{"compound": "ZrAuCl6", "space_group": "P-1", "system": "(010) in-plane biaxial strain of -2%", "method": "rVV10", "remark": "without LO-TO splitting", "highest phonon wavenumber at q = 0 (without LO–TO splitting) [cm⁻¹]": 332}
{"compound": "MgZr3N", "space_group": "Pmmm", "system": "at a pressure of 8 GPa", "method": "HSE06 hybrid DFT", "V/N [Å^3/atom]": 17.8}
{"compound": "Ti2MoAlN2", "space_group": "Imm2", "method": "GGA-PBEsol", "heat of formation [eV atom⁻¹]": -0.93}
{"compound": "Li3Cl2At", "space_group": "Imm2", "system": "-1.2% biaxial strain in the (001) plane", "method": "HISS", "calculated lowest direct bandgap [eV]": 4.504}
{"compound": "Al2HfN2", "space_group": "C2/m", "method": "r²SCAN+D3(BJ)", "V/N [Å^3/atom]": 11.3}
{"compound": "Zn2SnS4", "space_group": "I-42m", "method": "evGW0@PBEsol", "calculated band gap [eV]": 3.11}
{"compound": "ScPtP", "space_group": "P-6m2", "method": "GGA-PBEsol", "V/N [Å^3/atom]": 16.5}
{"compound": "CdZn2Se2Te", "space_group": "Cmc2_1", "method": "r2SCAN meta-GGA", "CBM effective mass [m0]": 0.11}
{"compound": "pyrochlore Sc2Si2O7", "space_group": "Fd-3m", "method": "HSE06 hybrid DFT", "remark": "without LO-TO splitting", "highest phonon wavenumber at q = 0 (without LO–TO splitting) [cm⁻¹]": 889}
{"compound": "Cd3Zn2S4Te", "space_group": "R3m", "method": "r2SCAN meta-GGA", "remark": "doubtful", "κL along the c axis at room temperature [W m⁻¹ K⁻¹]": 4.369}
{"compound": "BaGaNbO5", "space_group": "C2/c", "method": "GGA-PBEsol", "average high-frequency dielectric constant": 4.697, "orientationally averaged refractive index in the long-wavelength limit": 2.167}
{"compound": "Cu3GeN", "space_group": "Pm-3m", "method": "N12", "remark": "without LO-TO splitting", "highest phonon wavenumber at q = 0 (without LO–TO splitting) [cm⁻¹]": 491}
{"compound": "MgIn2GeN4", "space_group": "I-42m", "method": "vdW-DF2", "calculated lowest direct bandgap [eV]": 0.491}
{"compound": "W3MoRh2", "space_group": "Fmm2", "method": "GGA-PBEsol", "heat of formation [eV atom⁻¹]": 0.15}
{"compound": "TaRh2B4", "space_group": "Immm", "method": "SevenNet-0 (machine-learned potential)", "remark": "doubtful: it relaxed to a cell whose proportions differ from the given one's by over 8%", "V/N [Å^3/atom]": 9.8}
{"compound": "RbNaSb2S4", "space_group": "C2", "method": "HSE06 hybrid DFT", "lowest optical phonon frequency at Γ (imaginary shown as negative) [cm⁻¹]": -31.91}